Crystal  Case  Theory  Remark  Result
N_O in low-density a-InGaZnO4 (5.53 g/cm³)  mean over sites  r2SCAN  a learned potential made the glass; not checked against measurements, and a related check on crystals missed; the sites that gave a value needn't be typical  energy of the oxygen vacancy filling reaction with half a molecule of N2 (defect charge 0 unfilled and -1 filled, Fermi level at the conduction band minimum, negative if favoured) 0.54 eV; energy of the oxygen vacancy filling reaction with half a molecule of N2 (defect charge +2 unfilled and -1 filled, Fermi level at the conduction band minimum, negative if favoured) 0.62 eV
alpha-cristobalite SiO2(101) initially bearing 4.9 × 10¹⁴ F/cm², with one O replaced by 2 F at each of 1.8 × 10¹⁴ sites/cm²  removal of one surface atom as SiF4(g), 1.63 nm² cell  HSE06//r2SCAN+rVV10  not checked against measurements; an upper bound  lowest removal energy found among the sites, with any ligands supplied by the surface 2.03 eV